First-principles data

r2SCAN gives CoRh2Au (I-4m2, No. 119) (remark: doubtful: the result may have an error that comes from the set-up or the analysis) a lowest optical phonon at the zone centre (negative if imaginary) of -451.1 cm⁻¹.
r2SCAN+SOC predicts that YCuSn (P4/nmm, No. 129) has a volume of 22.0 Å³/atom.